Within PBE0-D3(BJ) on r2SCAN+rVV10 geometries, one CO molecule in amorphous SiO2 of ordinary density, built by bond switching (at one cell's bottleneck, in a ring of 8 Si and 8 O atoms, centred 2.01 Å from the nearest atom of the undisturbed glass, closest contact C to O 2.48 Å) (remark: not checked against measurements; the glass is a bond-switching model) is found to have an activation energy for permeation, from the gas phase to the top of the easiest path through the glass of 0.96 eV and a diffusion activation energy ED (maximum along the most favourable pathway through the glass, measured from the most stable site) of 1.28 eV.